Computed values

low quartz (SiO$_2$), $\mathrm{Ir_{Si}}$, charge -3, spin 1, about C1 symmetry, nucleus: O with 1 Si at 1.56 Å and 1 Ir at 2.00 Å, 2.0 Å from the atom with the most spin by r2SCAN on HSE06 geometries (remark: the ground state is unsure; in a test radical the isotropic part was over 25% off the all-electron value) => ¹⁷O A$_{iso}$ -2.83 MHz, ¹⁷O anisotropic HFCC A$_{aniso}$ (A∥ = A$_{iso}$ + 2A_aniso) -5.04 MHz
beta-Ga$_2$O$_3$ (C2/m), $\mathrm{Ni_{Ga}}$, charge 0, spin 1/2, on the Ga site with 6 O at a mean 2.00 Å, about C1 symmetry, nucleus: O with 3 Ga at 1.85 to 2.03 Å and 1 Ni at 2.12 Å, 2.12 Å from the atom with the most spin by r2SCAN on HSE06 geometries (remark: in a test radical the isotropic part was over 25% off the all-electron value) => ¹⁷O A$_{iso}$ -53.3 MHz, ¹⁷O anisotropic HFCC A$_{aniso}$ (A∥ = A$_{iso}$ + 2A_aniso) -14.0 MHz
m-HfO$_2$, $\mathrm{O_{i}}$-$\mathrm{O_{i}}$ associate, charge +1, spin 1/2, about C1 symmetry, nucleus: O with 1 O at 1.37 Å and 3 Hf at 2.21 to 2.82 Å, part of the defect and with the most spin by PBEsol on HSE06 geometries => ¹⁷O A$_{iso}$ -21.9 MHz, ¹⁷O anisotropic HFCC A$_{aniso}$ (A∥ = A$_{iso}$ + 2A_aniso) -85.8 MHz, N↑ − N↓ in the atom's Voronoi cell 0.470 electrons
α-Al2O3 (R-3c), Si on Al's site next to a vacancy of Al, charge -1, spin 1/2, about C1 symmetry, nucleus: O with 3 Al at 1.77 to 1.84 Å, 2.7 Å from the atom with the most spin by r2SCAN on HSE06 geometries (remark: in a test radical the isotropic part was over 25% off the all-electron value) => ¹⁷O A$_{iso}$ -6.02 MHz, ¹⁷O anisotropic HFCC A$_{aniso}$ (A∥ = A$_{iso}$ + 2A_aniso) -6.48 MHz
sinoite (Si$_2$N$_2$O), $\mathrm{O_{N}}$, charge 0, spin 1/2, about C1 symmetry, nucleus: O with 2 Si at 1.62 Å, 3.48 Å from the atom with the most spin by r2SCAN on HSE06 geometries (remark: this charge is never the stable one; in a test radical the isotropic part was over 25% off the all-electron value) => ¹⁷O A$_{iso}$ -9.40 MHz, ¹⁷O anisotropic HFCC A$_{aniso}$ (A∥ = A$_{iso}$ + 2A_aniso) -1.69 MHz
monoclinic InGaZnO$_4$ (P2/m), $\mathrm{Sn_{In}}$-$\mathrm{v_{Zn}}$ associate, Ga and Zn ordered in rows, charge 0, spin 1/2, on the In site with 6 O at a mean 2.19 Å, about C1 symmetry, nucleus: O with 1 Ga at 1.89 Å and 1 Zn at 1.99 Å, with the most spin by DD-PBE0 on HSE06 geometries (remark: this charge is never the stable one) => ¹⁷O A$_{iso}$ -45.2 MHz, ¹⁷O anisotropic HFCC A$_{aniso}$ (A∥ = A$_{iso}$ + 2A_aniso) -128 MHz, C$_Q$(¹⁷O) -14.0 MHz, N↑ − N↓ in the atom's Voronoi cell 0.863 electrons
c-In$_2$O$_3$, $\mathrm{Y_{In}}$, charge +1, spin 1/2, on the In site with 6 O at a mean 2.19 Å, about C2 symmetry, nucleus: O with 4 In at 2.11 to 2.25 Å, 2.9 Å from the atom with the most spin, mean of 2 alike by PBEsol on HSE06 geometries => ¹⁷O A$_{iso}$ 0.20 MHz, ¹⁷O anisotropic HFCC A$_{aniso}$ (A∥ = A$_{iso}$ + 2A_aniso) -6.59 MHz, C$_Q$(¹⁷O) -1.99 MHz, N↑ − N↓ in the atom's Voronoi cell 0.040 electrons
monoclinic ordered Hf$_{0.5}$Zr$_{0.5}$O$_2$ (Pc), $\mathrm{Al_{Zr}}$, polar orthorhombic phase, Hf and Zr in alternate (001) planes, charge 0, spin 1/2, about C1 symmetry, nucleus: O with 1 Al at 1.97 Å, 1 Hf at 2.35 Å and 1 Zr at 2.47 Å, with the most spin by PBEsol on HSE06 geometries (remark: a lower, rearranged state exists) => ¹⁷O A$_{iso}$ -27.2 MHz, ¹⁷O anisotropic HFCC A$_{aniso}$ (A∥ = A$_{iso}$ + 2A_aniso) -93.0 MHz, C$_Q$(¹⁷O) -9.12 MHz, N↑ − N↓ in the atom's Voronoi cell 0.624 electrons
monoclinic ZrO2 (P21/c), vacancy of O next to a vacancy of O, charge +1, spin 1/2, on the O site with 4 Zr at a mean 2.21 Å and the O site with 3 Zr at a mean 2.09 Å, about C1 symmetry, nucleus: O with 4 Zr at 2.12 to 2.34 Å, 4.43 Å from the atom with the most spin by HSE06 => ¹⁷O A$_{iso}$ -7.13 MHz, ¹⁷O anisotropic HFCC A$_{aniso}$ (A∥ = A$_{iso}$ + 2A_aniso) -4.16 MHz, C$_Q$(¹⁷O) 0.52 MHz, electric field gradient asymmetry parameter 0.81, N↑ − N↓ in the atom's Voronoi cell 0.066 electrons, s-projected spin magnetization within the atom's PAW sphere 0.001 electrons
rutile SnO$_2$, $\mathrm{N_{O}}$-$\mathrm{v_{O}}$ associate, charge +2, spin 1/2, about C2v symmetry, nucleus: O with 3 Sn at 1.96 to 2.06 Å, 3.32 Å from the atom with the most spin, mean of 2 alike by DD-PBE0 on HSE06 geometries => ¹⁷O A$_{iso}$ 0.79 MHz, ¹⁷O anisotropic HFCC A$_{aniso}$ (A∥ = A$_{iso}$ + 2A_aniso) 0.10 MHz, C$_Q$(¹⁷O) 6.42 MHz, N↑ − N↓ in the atom's Voronoi cell -0.002 electrons